Crystal, Symmetry, Method, Calculated band gap [eV]
K2LaUS4, P2/m, HSE06, 0.87
C15H23NO5, "P1, triclinic", HSE06, 3.19